Q: What does CCSD(T)//ωB97X-D3(BJ) give for the gas-phase ion-pair formation e⁻ + SiMe2 → SiMe⁺ + CH3⁻ + e⁻ (remark: not checked against measurements)?
A: The thermochemical threshold energy at 0 K is 10.09 eV.

Task: estimate the ωB97M-V//ωB97X-D3(BJ) result for the gas-phase dissociative ionization e⁻ + HfBr → Hf + Br⁺ + 2 e⁻ (remark: not checked against measurements; includes a large, rough spin-orbit shift; an atom's spin-orbit lowering may be too small).
Answer: thermochemical threshold energy at 0 K 15.97 eV

Task: estimate the ωB97M-V//ωB97X-D3(BJ) result for the gas-phase dissociative ionization e⁻ + Zn(OH)(dmap) → Zn(OH) + dmap⁺ (rearranged) + 2 e⁻ (dmap: 1-dimethylamino-2-propoxo) (remark: not checked against measurements).
Answer: thermochemical threshold energy at 0 K 9.01 eV

Q: What does PBE0-D3(BJ)//ωB97X-D3(BJ) give for the SnI⁻ + Br dissociation channel of electron attachment to an isolated SnBrI molecule (remark: not checked against measurements)?
A: The thermochemical threshold energy at 0 K is 1.78 eV.

Task: estimate the r²SCAN-D4//ωB97X-D3(BJ) result for the gas-phase dissociative ionization e⁻ + Hhfac → CF3C(OH)CHCO + CF3⁺ + 2 e⁻ (parent molecule: hexafluoroacetylacetone (enol)).
Answer: thermochemical threshold energy at 0 K 12.64 eV

Q: What does CCSD(T)//ωB97X-D3(BJ) give for the gas-phase dissociative ionization e⁻ + BHMe → BH + CH3⁺ + 2 e⁻ (remark: not checked against measurements)?
A: The thermochemical threshold energy at 0 K is 13.23 eV.

Q: What does B2GP-PLYP-D3(BJ)//ωB97X-D3(BJ) give for dissociative ionization of gas-phase NbFCl by electron impact to give NbCl⁺ + F + 2e⁻ (remark: not checked against measurements)?
A: The thermochemical threshold energy at 0 K is 13.63 eV.

Task: estimate the CCSD(T)//ωB97X-D3(BJ) result for the gas-phase DEA reaction MoO3 + e⁻ → MoO2 + O⁻ (remark: not checked against measurements; some of this molecule's thresholds have a large triples correction).
Answer: thermochemical threshold energy at 0 K 4.59 eV

Q: What does r²SCAN-D4//ωB97X-D3(BJ) give for the gas-phase reaction e + AlCl2(NSi2H6) → AlCl(NSi2H6) + Cl⁺ + 2e (remark: not checked against measurements)?
A: The thermochemical threshold energy at 0 K is 17.97 eV.

Task: estimate the B2GP-PLYP-D3(BJ)//ωB97X-D3(BJ) result for the gas-phase dissociative ionization e⁻ + HfCp(OH)2 → HfCp(OH) + OH⁺ + 2 e⁻ (remark: not checked against measurements).
Answer: thermochemical threshold energy at 0 K 18.51 eV

Q: What does ωB97M-V//ωB97X-D3(BJ) give for the gas-phase dissociative ionization e⁻ + tBu-amd → (CH3)2CNC(CH3)NC(CH3)3 + CH3⁺ + 2 e⁻ (parent molecule: the neutral radical of the N,N'-di-tert-butylacetamidinato ligand) (remark: not checked against measurements)?
A: The thermochemical threshold energy at 0 K is 10.45 eV.

Q: What does B2GP-PLYP-D3(BJ)//ωB97X-D3(BJ) give for the gas-phase dissociative ionization e⁻ + c-C4H6F2 → C4H6F⁺ (SMILES F[C]1CCC1) + F + 2 e⁻ (parent molecule: 1,1-difluorocyclobutane) (remark: this method's mean absolute error is over its lab check's limit)?
A: The thermochemical threshold energy at 0 K is 12.19 eV.

Task: estimate the r²SCAN-D4//ωB97X-D3(BJ) result for the gas-phase ion-pair formation e⁻ + RuCpMe(CO) → RuMe(CO)⁺ + Cp⁻ + e⁻ (remark: not checked against measurements).
Answer: thermochemical threshold energy at 0 K 9.49 eV

Q: What does B2GP-PLYP-D3(BJ)//ωB97X-D3(BJ) give for the gas-phase dissociative electron attachment e⁻ + Htriaz → triaz + H⁻ (parent molecule: 1,3-diisopropyltriazene, triaz: the neutral radical of the 1,3-diisopropyltriazenido ligand) (remark: not checked against measurements)?
A: The thermochemical threshold energy at 0 K is 3.44 eV.

Q: What does r²SCAN-D4//ωB97X-D3(BJ) give for the gas-phase dissociative electron attachment e⁻ + TeCl(OiPr) → Te(OiPr) + Cl⁻ (remark: not checked against measurements)?
A: The thermochemical threshold energy at 0 K is -0.82 eV.

Q: What does CCSD(T)//ωB97X-D3(BJ) give for the reaction Pd(O2CH)(g) + e⁻ → Pd(g) + O2CH⁺(g, rearranged) + 2e⁻ (remark: not checked against measurements)?
A: The thermochemical threshold energy at 0 K is 10.59 eV.

Q: What does PBE0-D3(BJ)//ωB97X-D3(BJ) give for the gas-phase dissociative electron attachment e⁻ + SeH(OtBu) → Se(OtBu) + H⁻ (remark: not checked against measurements)?
A: The thermochemical threshold energy at 0 K is 2.26 eV.

Task: estimate the PBE0-D3(BJ)//ωB97X-D3(BJ) result for dissociative electron attachment to gas-phase SiF2(NH2)2 forming NH2⁻ and SiF2(NH2) (remark: not checked against measurements).
Answer: thermochemical threshold energy at 0 K 4.29 eV

Q: What does B2GP-PLYP-D3(BJ)//ωB97X-D3(BJ) give for the gas-phase dissociative electron attachment e⁻ + GeMe3(SiCl3) → GeMe2(SiCl3) + CH3⁻ (remark: not checked against measurements)?
A: The thermochemical threshold energy at 0 K is 3.35 eV.

Task: estimate the PBE0-D3(BJ)//ωB97X-D3(BJ) result for the gas-phase dissociative electron attachment e⁻ + SiCl3(OiPr) → SiCl3⁻ + OiPr (remark: not checked against measurements).
Answer: thermochemical threshold energy at 0 K 2.03 eV

Q: What does CCSD(T)//ωB97X-D3(BJ) give for dissociative electron attachment to gas-phase ZrCl3(NH2) forming NH2⁻ and ZrCl3 (remark: not checked against measurements)?
A: The thermochemical threshold energy at 0 K is 3.55 eV.

Task: estimate the PBE0-D3(BJ)//ωB97X-D3(BJ) result for the NbF5⁻ + CO channel of dissociative attachment to NbF5(CO) in the gas phase (remark: not checked against measurements).
Answer: thermochemical threshold energy at 0 K -1.48 eV

Task: estimate the B2GP-PLYP-D3(BJ)//ωB97X-D3(BJ) result for the gas-phase dissociative electron attachment e⁻ + YCl2(OMe) → YCl2⁻ + OCH3 (remark: not checked against measurements).
Answer: thermochemical threshold energy at 0 K 3.52 eV

Q: What does CCSD(T)//ωB97X-D3(BJ) give for the gas-phase dissociative electron attachment e⁻ + CHCl2Br → CHClBr⁻ + Cl (remark: not checked against measurements)?
A: The thermochemical threshold energy at 0 K is 1.57 eV.

Q: What does PBE0-D3(BJ)//ωB97X-D3(BJ) give for the HfCl3⁻ + H dissociation channel of electron attachment to an isolated HfHCl3 molecule (remark: not checked against measurements)?
A: The thermochemical threshold energy at 0 K is 1.93 eV.

Q: What does ωB97M-V//ωB97X-D3(BJ) give for the gas-phase dissociative ionization e⁻ + BMe2(NH3) → BMe(NH3)⁺ + CH3 + 2 e⁻ (remark: not checked against measurements)?
A: The thermochemical threshold energy at 0 K is 9.49 eV.

Task: estimate the PBE0-D3(BJ)//ωB97X-D3(BJ) result for the gas-phase dissociative electron attachment e⁻ + RuO3F → RuO3 + F⁻ (remark: not checked against measurements).
Answer: thermochemical threshold energy at 0 K -0.13 eV

Q: What does PBE0-D3(BJ)//ωB97X-D3(BJ) give for the gas-phase dissociative electron attachment e⁻ + AlCl(NHMe) → Al(NHMe) + Cl⁻ (remark: not checked against measurements)?
A: The thermochemical threshold energy at 0 K is -0.07 eV.

Q: What does r²SCAN-D4//ωB97X-D3(BJ) give for formation of a rearranged Nb(O)H2⁺ ion via e⁻ + Nb(O)H3 → Nb(O)H2⁺ + H + 2e⁻ in the gas phase (remark: not checked against measurements; a ground state's spin is unsure)?
A: The thermochemical threshold energy at 0 K is 10.89 eV.

Q: What does CCSD(T)//ωB97X-D3(BJ) give for dissociative ionization of gas-phase CClBrI by electron impact to give CClBr⁺ + I + 2e⁻ (remark: not checked against measurements)?
A: The thermochemical threshold energy at 0 K is 10.61 eV.

Task: estimate the CCSD(T)//ωB97X-D3(BJ) result for the gas-phase negative-ion formation process SeO + e⁻ → O⁻ + Se (remark: not checked against measurements).
Answer: thermochemical threshold energy at 0 K 2.90 eV

Q: What does r²SCAN-D4//ωB97X-D3(BJ) give for the gas-phase dissociative ionization e⁻ + Ta(O)Me2 → TaMe2⁺ + O + 2 e⁻ (remark: not checked against measurements)?
A: The thermochemical threshold energy at 0 K is 14.92 eV.